{"compound": "Cu4In2SnSb", "space_group": "Pm", "method": "r2SCAN", "atomic volume [A^3/atom]": 18.0}
{"compound": "Ba2CaMnO6", "space_group": "Fm-3m", "method": "CHGNet 0.3.0 (machine-learned potential)", "atomic volume [A^3/atom]": 15.1}
{"compound": "Ta3W13", "space_group": "Amm2", "system": "-1% uniaxial strain along [010]", "method": "PBEsol", "atomic volume [A^3/atom]": 16.0}
{"compound": "NaSrSb", "space_group": "P6_3/mmc", "system": "+0.5% uniaxial strain along [1-100]", "method": "PBEsol", "atomic volume [A^3/atom]": 30.9}